{"formula": "amorphous mixed oxide of indium, gallium and zinc in the atomic proportions 1:4:1", "case": "H atom (neighbours Ga at 1.67 Å (which has 3 O), Ga at 2.16 Å (3 O); nearest O at 2.35 and 2.43 Å) at an O vacancy with one H 2.2 Å away (charge 0; as H on metal; the missing O was bonded to 3 Ga; the metals nearest to the vacant site are Ga at 1.6 Å, Ga at 1.7 Å, Ga at 2.4 Å, Ga at 3.7 Å and Ga at 3.7 Å)", "xc": "r²SCAN", "remark": "not checked against measurements; a learned potential made the glass; this form is never the stable one in HSE06", "Fermi contact term of the ¹H hyperfine interaction [MHz]": 635, "smallest-magnitude principal value of the ¹H hyperfine tensor [MHz]": 629, "principal ¹H hyperfine coupling constant of intermediate magnitude [MHz]": 633, "¹H A-tensor principal value (largest by absolute value) [MHz]": 642}
{"formula": "Si0.5Ge0.5(100) with OH on each dimer's Si and H on its Ge, alternating sides along the row", "case": "recoil ejection of Si(OH) from the surface, single trajectory, E_recoil = 8.413 eV, Si(OH) kicked collectively along the outward normal, 2 Si–Si + 1 Si–Ge bonds to the surface, Si depth 2.18 Å below the top atom, cell area 1.22 nm², 0 K", "xc": "r2SCAN molecular dynamics", "restoring force on Si(OH) at 8.79 fs [eV/Å]": 3.45, "restoring force on Si(OH) at 19.29 fs [eV/Å]": 4.51, "restoring force on Si(OH) at 29.79 fs [eV/Å]": 2.86, "restoring force on Si(OH) at 44.79 fs [eV/Å]": 1.11, "restoring force on Si(OH) at 61.29 fs [eV/Å]": 1.08, "restoring force on Si(OH) at 80.79 fs [eV/Å]": 1.00}